Simulation summary

CaTa2O6 (space group P-31m, No. 162) by r2SCAN (remark: has imaginary modes; without LO-TO splitting) -> highest-frequency Γ mode without LO–TO splitting 761 cm⁻¹